Computed values

When Sc2CBr (space group R-3m) (partner: Mg(0001), face: (0 1 2)) is calculated with DFT-PBEsol, the DFT-PBEsol W_adh for the interface with Mg(0001) is 0.96 J/m^2, the PBEsol-calculated adhesion-to-cohesion ratio for contact with magnesium (0001) is 0.76 and the interfacial energy γ_int against Mg(0001) from DFT-PBEsol is 1.09 J/m^2.